First-principles data

Task: estimate the r2SCAN result for an O atom (bonded to 1 Ga and 2 Zn; 3.28 Å from the defect) at an O vacancy (charge +2; the missing O was bonded to 1 Ga and 2 Zn; nearest metals Zn at 2.2 Å, Ga at 2.3 Å, Zn at 2.5 Å, Zn at 3.1 Å and Ga at 3.7 Å) in low-density non-crystalline InGaZnO4 (mass density 5.53 g/cm³) (remark: such values missed their lab check; a learned potential made the glass).
Answer: ¹⁷O quadrupolar coupling constant C_Q 4.99 MHz and asymmetry parameter η of the electric field gradient tensor 0.59